r2SCAN meta-GGA run on CaPdCu2Ga4 (space group R-3m) finished: permittivity at 633 nm (ε1) = -3.3, permittivity at 633 nm (ε2) = 12
r2SCAN meta-GGA run on LiSiSe2 (space group P-1) finished: mean Bader charge (Li) = 0.91 e, mean Bader charge (Si) = 1.63 e, mean Bader charge (Se) = -1.27 e